According to r²SCAN+U shifted to the HSE06 gap, YbCrF6 (space group R-3) has a n_o(589 nm) of 1.47 and a n_c(589 nm) of 1.49.
According to r²SCAN+U shifted to the HSE06 gap, Li3CuFe2O6 (space group C2/m) has a refractive index at 38° from [001] at a wavelength of 589 nm of 2.35, a n_b(589 nm) of 2.57 and a refractive index at 589 nm in a direction 52° from the a axis of 2.57.